First-principles data

When the (11-20) surface of CdAlSbSe [R3m] (15.2 Å film) is calculated with r2SCAN+D4, the surface energy is 0.56 J/m2. When the (010) surface of Mg2La3Pt2AuIn [Amm2] (13.2 Å film) is calculated with AM05 (remark: doubtful: it includes the strain energy of another functional's geometry), the surface energy is 1.34 J/m2. We ran DFT (PBEsol) on the (110) surface of Rb2IrO2F4 [C2/m] (10.3 Å film) and found that its surface energy is 0.19 J/m2. When the (110) surface of MgLaYAl [F-43m] (10.6 Å film) is calculated with MACE-MPA-0 (machine-learned potential), the surface energy is 0.86 J/m2.